Computed values

Zr₂RhAuSn₂ (space group R3m)
functional: MACE-MPA-0 (machine-learned potential)
cell volume per atom: 22.3 Å³ per atom

Li2Ca2PAs (space group Pmm2)
functional: GGA-PBE
cell volume per atom: 20.9 Å³ per atom

HfZr₃Cu₂ (space group P2/m)
functional: GGA-PBE
cell volume per atom: 19.3 Å³ per atom

Sc2GaAlO6 (space group P-6m2), +0.8% uniaxial strain along [0001]
functional: SevenNet-l3i5 (machine-learned potential)
cell volume per atom: 11.0 Å³ per atom

SrAl2HfO6 (space group R32), at 16 GPa
functional: GGA-PBEsol
cell volume per atom: 9.4 Å³ per atom

Ga₅P₂As₂Sb (space group R3m), -1.6% biaxial strain in the (10-10) plane
functional: GFN1-xTB (tight binding)
cell volume per atom: 23.8 Å³ per atom

In2GaAlSb4 (space group Pmm2), +1% uniaxial strain along [010]
functional: DFT-LDA
cell volume per atom: 31.0 Å³ per atom

Ge₄Si₃C (space group Cm), -1.2% biaxial strain in the (001) plane
functional: PET-MAD-S 1.6 (machine-learned potential)
cell volume per atom: 18.4 Å³ per atom